First-principles data

Bi₂Sb₂Te₃ [R3̄m]; r²SCAN+rVV10; compression modulus 33 GPa
L12 ScPd3 [Pm-3m], (111) surface; BEEF-vdW, on RPBE's structures; O adsorption energy (BEEF-vdW) -0.12 eV; ΔE_OOH* (BEEF-vdW) 2.55 eV; BEEF-vdW adsorption energy of O relative to that of OOH -2.67 eV
Rh₂Zr₄N [Fd3̄m]; DFT (r2SCAN); elongation of the equilibrium crystal shape 1; equilibrium crystal shape (ECS) flatness 1; Wulff-averaged surface energy 2.076 J/m^2; nanoparticle formation energy (size 5 nm) -0.839 eV per atom; equilibrium morphology sphericity 0.99
Ir₂YB₂ [Fddd]; DFT (r2SCAN); magnetization M 0.00 μB per atom
GaSr₂N [Cmcm], (001) facet; DFT (r2SCAN); vacuum work function 2.31 eV
CdAg₂GeS₄ [Pna2₁]; hybrid DFT (HSE06); average volume per atom 23.3 Å3/atom
Nb₈InCo₇La₈Ca₈O₄₈ [P1]; r²SCAN+U; density 5.75 g/cc; formation energy with respect to competing phases 17 meV atom⁻¹
Tb3NbO7 [Cmcm]; DFT (r2SCAN); E_f -3.63 eV per atom